| crystal | case | theory | remark | initial-state energy, EIS, with the lone neutral dangling bond and H2O in the gas phase as the energy zero [eV] |
|---|---|---|---|---|
| As3≡Ga• dangling bond near the HfO2/GaAs(110) interface | 1.0 Å into the GaAs from interface 2, the lower (110) face of GaAs against HfO2, total charge 0, reaction: Ga• + H2O → Ga-OH + H | RPBE | one path at one site in one model; the released atom ends up bonded, not free; the reactants have a lower arrangement; not checked against measurements | 0.83 |
| unsaturated Si bond on an Si atom bonded to one Ge, one O and one Si near the interface of HfO2/SiO2 on Si0.5Ge0.5(001) with the in-plane lattice constant of Si | 0.4 Å into the Si0.5Ge0.5 from interface 4, the lower (001) face of Si0.5Ge0.5 against SiO2, total charge 0, reaction: Si• + H2O → Si-OH + H | HISS | one path at one site in one model; the molecule starts bonded to another atom; the released atom ends up bonded, not free; not checked against measurements | -1.30 |